First-principles data

SrTi2SnO6 in P4/mmm by GGA-PBEsol -> mass density 5.589 g/cm³, average nearest-neighbor distance 2.107 Å, a-axis lattice constant 3.895 Å, lattice parameter c 7.797 Å, mean distance d_avg of the 12 nearest atoms from the Sr site 2.742 Å
cubic AlCMn3 in Pm-3m by GGA-PBE -> mass density 6.168 g/cm³, average nearest-neighbor distance 2.057 Å, a-axis lattice constant 3.800 Å, mean distance d_avg of the 12 nearest atoms from the Al site 2.687 Å [measured: a = 3.87 Å (cubic, fcc metal sublattice with interstitial C)]
CdO in F-43m by GGA-PBEsol -> mass density 6.555 g/cm³, average nearest-neighbor distance 2.194 Å, a-axis lattice constant 5.067 Å, mean distance d_avg of the 4 nearest atoms from the Cd site 2.194 Å [measured: CdO (rock salt, Fm-3m): density 8.2386 g/cm³ (300 K, X-ray density)]
Au2CdGeO4 in P-3m1 by PBE+D3(BJ) -> mass density 9.825 g/cm³, average nearest-neighbor distance 2.193 Å, a-axis lattice constant 2.981 Å, lattice parameter c 14.12 Å
In4ClBr3 in Cmmm by GGA-PBE -> mass density 4.921 g/cm³, average nearest-neighbor distance 3.395 Å, a-axis lattice constant 7.906 Å, cell parameter along the b axis 15.84 Å, lattice parameter c 3.959 Å, mean distance d_avg of the 14 nearest atoms from the In site 3.655 Å
tetragonal SSn5Te4 in I4/mmm by GGA-PBE -> mass density 6.003 g/cm³, average nearest-neighbor distance 3.068 Å, a-axis lattice constant 4.470 Å, lattice parameter c 31.46 Å, mean distance d_avg of the 6 nearest atoms from the Sn site 3.159 Å
cubic Cu2PdSn in Fm-3m by r2SCAN meta-GGA (remark: doubtful) -> mass density 9.918 g/cm³, average nearest-neighbor distance 2.675 Å, a-axis lattice constant 6.179 Å, mean distance d_avg of the 8 nearest atoms from the Pd site 2.675 Å
rhombohedral AsClLi4 in R-3m by GGA-PBEsol -> mass density 2.027 g/cm³, average nearest-neighbor distance 2.497 Å, a-axis lattice constant 4.290 Å, lattice parameter c 21.30 Å, mean distance d_avg of the 8 nearest atoms from the As site 2.490 Å